Simulation summary

We ran harmonic transition-state theory on rev-vdW-DF2 on the reaction Ru(chd)(CO)3* → Ru(CO)3* + chd* on Ru(0001) precovered with 1.3 chd per nm² (1.59 nm² cell, chd: 1,3-cyclohexadiene) (remark: this method missed its lab check on clean surfaces' barriers; the search may have missed a lower arrangement of the layer; may be too fast, as any rise to the separated fragments isn't counted) and found that its log10 of the forward rate constant in s⁻¹ (200 °C) is 2.4, its log10 of the forward rate constant in s⁻¹ (300 °C) is 4.5, its log10 of the forward rate constant in s⁻¹ (400 °C) is 6.0 and its log10 of the reaction probability per collision from the gas (300 °C, if the layer doesn't block it) is 0.0.
We ran harmonic transition-state theory on optB88-vdW//rev-vdW-DF2 on the elementary step cyclo[CH(CH$_3$)CH$_2$CH$_2$CH$_2$CH$_2$]* → cyclo[C(CH$_3$)CH$_2$CH$_2$CH$_2$CH$_2$]* + H* on the Ir(111) surface (remark: the same calculation in rev-vdW-DF2 missed its lab check on barriers) and found that its log10 of the forward rate constant in s⁻¹ (200 °C) is 3.7, its log10 of the forward rate constant in s⁻¹ (300 °C) is 5.2, its log10 of the forward rate constant in s⁻¹ (400 °C) is 6.3, its log10 of the backward rate constant in s⁻¹ (300 °C, per site at unit coverages) is 6.2 and its log10 of the reaction probability per collision from the gas (300 °C) is -3.8.
We ran harmonic transition-state theory on optB88-vdW//rev-vdW-DF2 on CHCHC(ads) → CCHC(ads) + H(ads) on Al-terminated Al$_3$Ta(110) (remark: the same calculation in rev-vdW-DF2 missed its lab check on barriers; a much lower path may exist) and found that its log10 of the forward rate constant in s⁻¹ (200 °C) is -0.3, its log10 of the forward rate constant in s⁻¹ (300 °C) is 2.1, its log10 of the forward rate constant in s⁻¹ (400 °C) is 3.7 and its log10 of the backward rate constant in s⁻¹ (300 °C, per site at unit coverages) is 6.6.
We ran harmonic transition-state theory on RPBE//rev-vdW-DF2 on the reaction SiH2CH3* → CH3* + SiH2* on Si-terminated TaSi2(10-12) and found that its log10 of the forward rate constant in s⁻¹ (200 °C) is 2.7, its log10 of the forward rate constant in s⁻¹ (300 °C) is 4.5, its log10 of the forward rate constant in s⁻¹ (400 °C) is 5.8 and its log10 of the backward rate constant in s⁻¹ (300 °C, per site at unit coverages) is 5.6.
When the reaction SiH3SiH2* → SiH3* + SiH2* on Ni/Si-terminated NiSi(111) is calculated with harmonic transition-state theory on r²SCAN+rVV10//rev-vdW-DF2 (remark: the same calculation in rev-vdW-DF2 missed its lab check on barriers; the saddle has no imaginary mode on a rigid slab; an earlier saddle may be higher), the log10 of the forward rate constant in s⁻¹ (200 °C) is 11.1, the log10 of the forward rate constant in s⁻¹ (300 °C) is 11.2, the log10 of the forward rate constant in s⁻¹ (400 °C) is 11.2 and the log10 of the backward rate constant in s⁻¹ (300 °C, per site at unit coverages) is 5.6.
We ran harmonic transition-state theory on rev-vdW-DF2 on SiHOC(CH$_3$)(CHC(CH$_3$)(O))* → acac* + SiH* on the Si-terminated NiSi$_2$(111) surface (acac: acetylacetonate) (remark: this method missed its lab check on barriers) and found that its log10 of the forward rate constant in s⁻¹ (200 °C) is 0.0, its log10 of the forward rate constant in s⁻¹ (300 °C) is 2.4, its log10 of the forward rate constant in s⁻¹ (400 °C) is 4.2 and its log10 of the backward rate constant in s⁻¹ (300 °C, per site at unit coverages) is 6.3.
We ran harmonic transition-state theory on RPBE//rev-vdW-DF2 on the reaction Al(C2H5)(EtCp)* → Al(C2H5)* + (EtCp)* on Al/Ir-terminated IrAl(110) and found that its log10 of the forward rate constant in s⁻¹ (200 °C) is 10.1, its log10 of the forward rate constant in s⁻¹ (300 °C) is 10.8, its log10 of the forward rate constant in s⁻¹ (400 °C) is 11.2 and its log10 of the backward rate constant in s⁻¹ (300 °C, per site at unit coverages) is 7.0.
When the reaction Mo(cyclo[CCHCHCHCH])(CO)2(NO)* → Mo(CO)2(NO)* + cyclo[CCHCHCHCH]* on Mo(321) is calculated with harmonic transition-state theory on rev-vdW-DF2 (remark: this method missed its lab check on barriers; the path may rise further; the barrier may be far too high, as the path may not begin at the reactant's lowest pose; only an estimate, as no saddle converged), the log10 of the forward rate constant in s⁻¹ (200 °C) is -6.1, the log10 of the forward rate constant in s⁻¹ (300 °C) is -2.4, the log10 of the forward rate constant in s⁻¹ (400 °C) is 0.2 and the log10 of the backward rate constant in s⁻¹ (300 °C, per site at unit coverages) is -6.9.
We ran harmonic transition-state theory on r²SCAN+rVV10//rev-vdW-DF2 on the reaction AlCpCl* → AlCl* + (Cp)* on Al/Rh-terminated RhAl(110) (remark: the same calculation in rev-vdW-DF2 missed its lab check on barriers) and found that its log10 of the forward rate constant in s⁻¹ (200 °C) is 9.6, its log10 of the forward rate constant in s⁻¹ (300 °C) is 10.3, its log10 of the forward rate constant in s⁻¹ (400 °C) is 10.8 and its log10 of the backward rate constant in s⁻¹ (300 °C, per site at unit coverages) is 10.5.
We ran harmonic transition-state theory on r²SCAN+rVV10//rev-vdW-DF2 on breakdown of CH$_3$N(CH$_3$)CH$_2$CN(CH$_3$)CH$_3$ already adsorbed on Al/Ni-terminated NiAl(110) into CH$_3$N(CH$_3$)CCH$_2$* and N(CH$_3$)$_2$* (remark: the same calculation in rev-vdW-DF2 missed its lab check on barriers) and found that its log10 of the forward rate constant in s⁻¹ (200 °C) is 7.2, its log10 of the forward rate constant in s⁻¹ (300 °C) is 8.5, its log10 of the forward rate constant in s⁻¹ (400 °C) is 9.4 and its log10 of the backward rate constant in s⁻¹ (300 °C, per site at unit coverages) is 5.5.
When the reaction CH3C* → CH2C* + H* on Rh(211) is calculated with harmonic transition-state theory on optB88-vdW//rev-vdW-DF2 (remark: the same calculation in rev-vdW-DF2 missed its lab check on barriers), the log10 of the forward rate constant in s⁻¹ (200 °C) is 5.6, the log10 of the forward rate constant in s⁻¹ (300 °C) is 6.8, the log10 of the forward rate constant in s⁻¹ (400 °C) is 7.7 and the log10 of the backward rate constant in s⁻¹ (300 °C, per site at unit coverages) is 6.2.
We ran harmonic transition-state theory on optB88-vdW//rev-vdW-DF2 on the reaction CH3CN* → CH2CN* + H* on Co(0001) (remark: the same calculation in rev-vdW-DF2 missed its lab check on barriers) and found that its log10 of the forward rate constant in s⁻¹ (200 °C) is 4.1, its log10 of the forward rate constant in s⁻¹ (300 °C) is 5.6, its log10 of the forward rate constant in s⁻¹ (400 °C) is 6.7, its log10 of the backward rate constant in s⁻¹ (300 °C, per site at unit coverages) is 8.3 and its log10 of the reaction probability per collision from the gas (300 °C) is 0.0.
We ran harmonic transition-state theory on rev-vdW-DF2 on the reaction Ru(Me-amd)2(CO)2* → Ru(CH3NC(CH3)NCH2)(Me-amd)(CO)2* + H* on Al-terminated RuAl(100) (Me-amd: N,N'-dimethylacetamidinate) (remark: this method missed its lab check on barriers) and found that its log10 of the forward rate constant in s⁻¹ (200 °C) is -2.5, its log10 of the forward rate constant in s⁻¹ (300 °C) is 0.2, its log10 of the forward rate constant in s⁻¹ (400 °C) is 2.1, its log10 of the backward rate constant in s⁻¹ (300 °C, per site at unit coverages) is -15.3 and its log10 of the reaction probability per collision from the gas (300 °C) is -3.0.
When dissociation of adsorbed CH$_3$CH into adsorbed CH$_2$CH and an adsorbed H atom on Si-terminated PtSi(011) (axes b < a < c) is calculated with harmonic transition-state theory on rev-vdW-DF2 (remark: this method missed its lab check on barriers), the log10 of the forward rate constant in s⁻¹ (200 °C) is 9.9, the log10 of the forward rate constant in s⁻¹ (300 °C) is 10.4, the log10 of the forward rate constant in s⁻¹ (400 °C) is 10.8 and the log10 of the backward rate constant in s⁻¹ (300 °C, per site at unit coverages) is 4.5.
When the reaction H2* → 2 H* on Al-terminated θ-CuAl2(001) precovered with 15.7 Al per nm² (1.46 nm² cell) is calculated with harmonic transition-state theory on optB88-vdW//rev-vdW-DF2 (remark: the same calculation in rev-vdW-DF2 missed its lab check on clean surfaces' barriers; a stray imaginary mode, so a lower structure may lie near; the surface itself rearranges), the log10 of the forward rate constant in s⁻¹ (200 °C) is 2.4, the log10 of the forward rate constant in s⁻¹ (300 °C) is 3.6 and the log10 of the forward rate constant in s⁻¹ (400 °C) is 4.4.
We ran harmonic transition-state theory on optB88-vdW//rev-vdW-DF2 on the reaction HCN* → CH* + N* on Si-terminated tetragonal MoSi2(112) (remark: the same calculation in rev-vdW-DF2 missed its lab check on barriers; the surface itself rearranges) and found that its log10 of the forward rate constant in s⁻¹ (200 °C) is 2.9, its log10 of the forward rate constant in s⁻¹ (300 °C) is 4.7, its log10 of the forward rate constant in s⁻¹ (400 °C) is 6.0, its log10 of the backward rate constant in s⁻¹ (300 °C, per site at unit coverages) is -3.8 and its log10 of the reaction probability per collision from the gas (300 °C) is -0.1.
When splitting of chemisorbed SiBr$_2$I into adsorbed SiBr$_2$ and an iodine adatom on Si-terminated WSi$_2$(112) with the tetragonal structure is calculated with harmonic transition-state theory on optB88-vdW//rev-vdW-DF2 (remark: the same calculation in rev-vdW-DF2 missed its lab check on barriers), the log10 of the forward rate constant in s⁻¹ (200 °C) is 10.3, the log10 of the forward rate constant in s⁻¹ (300 °C) is 10.6, the log10 of the forward rate constant in s⁻¹ (400 °C) is 10.9 and the log10 of the backward rate constant in s⁻¹ (300 °C, per site at unit coverages) is 6.8.
We ran harmonic transition-state theory on rev-vdW-DF2 on RuSi(110) (CsCl type, Ru/Si-terminated): cyclo[C(CH$_2$CH$_3$)CH$_2$CH$_2$CH$_2$CH$_2$]* → cyclo[C(CH$_2$CH$_3$)CH$_2$CH$_2$CH$_2$CH]* + H* (remark: this method missed its lab check on barriers) and found that its log10 of the forward rate constant in s⁻¹ (200 °C) is 12.3, its log10 of the forward rate constant in s⁻¹ (300 °C) is 12.7, its log10 of the forward rate constant in s⁻¹ (400 °C) is 12.9 and its log10 of the backward rate constant in s⁻¹ (300 °C, per site at unit coverages) is 10.6.
We ran harmonic transition-state theory on rev-vdW-DF2 on the reaction Ti(HI)NI* → TiNI* + HI* on N/Ti-terminated TiN(100) (remark: this method missed its lab check on barriers) and found that its log10 of the forward rate constant in s⁻¹ (200 °C) is 8.3, its log10 of the forward rate constant in s⁻¹ (300 °C) is 9.1, its log10 of the forward rate constant in s⁻¹ (400 °C) is 9.6 and its log10 of the backward rate constant in s⁻¹ (300 °C, per site at unit coverages) is 12.5.
We ran harmonic transition-state theory on rev-vdW-DF2 on the reaction CHNH2* → CHNH* + H* on Pt(111) (remark: this method missed its lab check on barriers) and found that its log10 of the forward rate constant in s⁻¹ (200 °C) is 5.1, its log10 of the forward rate constant in s⁻¹ (300 °C) is 6.6, its log10 of the forward rate constant in s⁻¹ (400 °C) is 7.6 and its log10 of the backward rate constant in s⁻¹ (300 °C, per site at unit coverages) is 5.8.
When the reaction AlCpI2* → AlI2* + (Cp)* on Al-terminated Al3Ti(110) is calculated with harmonic transition-state theory on RPBE//rev-vdW-DF2, the log10 of the forward rate constant in s⁻¹ (200 °C) is 8.2, the log10 of the forward rate constant in s⁻¹ (300 °C) is 9.0, the log10 of the forward rate constant in s⁻¹ (400 °C) is 9.6, the log10 of the backward rate constant in s⁻¹ (300 °C, per site at unit coverages) is 7.6 and the log10 of the reaction probability per collision from the gas (300 °C) is -0.6.
We ran harmonic transition-state theory on rev-vdW-DF2 on the reaction Al(CH3)2ClI* → Al(CH3)ClI* + CH3* on Al-terminated γ-TiAl(110) (remark: this method missed its lab check on barriers) and found that its log10 of the forward rate constant in s⁻¹ (200 °C) is 0.5, its log10 of the forward rate constant in s⁻¹ (300 °C) is 2.6, its log10 of the forward rate constant in s⁻¹ (400 °C) is 4.1 and its log10 of the backward rate constant in s⁻¹ (300 °C, per site at unit coverages) is 0.3.
When the reaction SiOCH(CH3)2* → CH3CH(CH3)O* + Si* on Si-terminated C49-TiSi2(021) (axes a < c < b) is calculated with harmonic transition-state theory on rev-vdW-DF2 (remark: this method missed its lab check on barriers), the log10 of the forward rate constant in s⁻¹ (200 °C) is 3.3, the log10 of the forward rate constant in s⁻¹ (300 °C) is 4.9, the log10 of the forward rate constant in s⁻¹ (400 °C) is 6.0 and the log10 of the backward rate constant in s⁻¹ (300 °C, per site at unit coverages) is 2.9.
When the reaction TaCpN(CO)* → TaCpN* + CO* on N-terminated ε-TaN(10-11) is calculated with harmonic transition-state theory on rev-vdW-DF2 (remark: this method missed its lab check on barriers), the log10 of the forward rate constant in s⁻¹ (200 °C) is 6.9, the log10 of the forward rate constant in s⁻¹ (300 °C) is 7.9, the log10 of the forward rate constant in s⁻¹ (400 °C) is 8.7 and the log10 of the backward rate constant in s⁻¹ (300 °C, per site at unit coverages) is 7.8.